DFT results

1. KSbSiS4 in P21/c: r2SCAN+rVV10 electrons per atom (filled shells, S 3p) 4.7, band centre from the valence band top (filled shells, S 3p) -2.28 eV
2. Ca3Zr2NbN6 in C2/m: r²SCAN electrons per atom (filled shells, Zr 4d) 2.2, band centre from the Fermi level (filled shells, Zr 4d) -4.36 eV, electrons per atom (filled shells, Nb 4d) 3.0, band centre from the Fermi level (filled shells, Nb 4d) -4.72 eV, electrons per atom (filled shells, N 2p) 4.4, band centre from the Fermi level (filled shells, N 2p) -3.92 eV
3. PuPdGa in P63/mmc: r²SCAN electrons per atom (filled shells, Pu 6d) 2.4, band centre from the Fermi level (filled shells, Pu 6d) -2.93 eV, electrons per atom (filled shells, Pu 5f) 5.4, band centre from the Fermi level (filled shells, Pu 5f) -1.05 eV, electrons per atom (filled shells, Pd 4d) 9.1, band centre from the Fermi level (filled shells, Pd 4d) -3.40 eV
4. La4N2Se3 in C2/m: r2SCAN+rVV10 electrons per atom (filled shells, Se 4p) 4.6, band centre from the valence band top (filled shells, Se 4p) -1.83 eV
5. LaFe4Si4 in I4/m: r²SCAN electrons per atom (filled shells, Si 3p) 2.9, band centre from the Fermi level (filled shells, Si 3p) -4.01 eV
6. MnV2O4 in I41/a: r2SCAN+U electrons per atom (filled shells, Mn 3d) 5.2, band centre from the valence band top (filled shells, Mn 3d) -3.01 eV, electrons per atom (filled shells, V 3d) 3.1, band centre from the valence band top (filled shells, V 3d) -2.39 eV, electrons per atom (filled shells, O 2p) 5.1, band centre from the valence band top (filled shells, O 2p) -4.60 eV
7. PbInF4 in P-1: r²SCAN electrons per atom (filled shells, Pb 6s) 1.9, band centre from the valence band top (filled shells, Pb 6s) -5.96 eV, electrons per atom (filled shells, Pb 6p) 0.7, band centre from the valence band top (filled shells, Pb 6p) -4.51 eV, electrons per atom (filled shells, In 5s) 1.1, band centre from the valence band top (filled shells, In 5s) -2.03 eV
8. Cs2ScGaSe4 in Fddd: r2SCAN+rVV10 electrons per atom (filled shells, Se 4p) 4.8, band centre from the valence band top (filled shells, Se 4p) -1.44 eV
9. In2GeF6 in P-3m1: r²SCAN electrons per atom (filled shells, In 5s) 1.8, band centre from the valence band top (filled shells, In 5s) -0.82 eV, electrons per atom (filled shells, In 5p) 0.4, band centre from the valence band top (filled shells, In 5p) -3.83 eV, electrons per atom (filled shells, Ge 4s) 0.5, band centre from the valence band top (filled shells, Ge 4s) -8.65 eV
10. Ba2CaPt7Al2 in R-3m: r²SCAN electrons per atom (filled shells, Ba 5p) 6.0, band centre from the Fermi level (filled shells, Ba 5p) -13.41 eV, electrons per atom (filled shells, Pt 5d) 9.2, band centre from the Fermi level (filled shells, Pt 5d) -3.24 eV, electrons per atom (filled shells, Al 3p) 2.3, band centre from the Fermi level (filled shells, Al 3p) -4.28 eV
11. SrGeTe3 in P21/c: r2SCAN+rVV10 electrons per atom (filled shells, Ge 4s) 1.4, band centre from the valence band top (filled shells, Ge 4s) -9.31 eV, electrons per atom (filled shells, Ge 4p) 2.5, electrons per atom (filled shells, Te 5s) 1.8, band centre from the valence band top (filled shells, Te 5s) -10.58 eV, electrons per atom (filled shells, Te 5p) 4.6
12. Y2Si3 in Imm2: r²SCAN electrons per atom (filled shells, Y 4d) 2.2, band centre from the Fermi level (filled shells, Y 4d) -2.42 eV, electrons per atom (filled shells, Si 3p) 2.9, band centre from the Fermi level (filled shells, Si 3p) -3.13 eV
13. NaBa2OsO6 in Fm-3m: r²SCAN electrons per atom (filled shells, Ba 5p) 5.9, band centre from the Fermi level (filled shells, Ba 5p) -12.24 eV, electrons per atom (filled shells, Os 5d) 4.7, band centre from the Fermi level (filled shells, Os 5d) -6.53 eV, electrons per atom (filled shells, O 2p) 5.0, band centre from the Fermi level (filled shells, O 2p) -3.51 eV
14. SmCoSb2 in P4/nmm: r²SCAN electrons per atom (filled shells, Sm 5d) 2.3, band centre from the Fermi level (filled shells, Sm 5d) -2.70 eV, electrons per atom (filled shells, Co 3d) 7.9, band centre from the Fermi level (filled shells, Co 3d) -1.96 eV, electrons per atom (filled shells, Sb 5s) 1.6, band centre from the Fermi level (filled shells, Sb 5s) -9.75 eV
15. V2Si2O7 in P-1: r2SCAN+U electrons per atom (filled shells, V 3d) 3.1, band centre from the valence band top (filled shells, V 3d) -2.18 eV, electrons per atom (filled shells, Si 3p) 0.9, band centre from the valence band top (filled shells, Si 3p) -6.21 eV, electrons per atom (filled shells, O 2p) 5.1, band centre from the valence band top (filled shells, O 2p) -4.50 eV
16. CsAc2F7 in Cmmm: r²SCAN electrons per atom (filled shells, F 2p) 5.6, band centre from the valence band top (filled shells, F 2p) -1.13 eV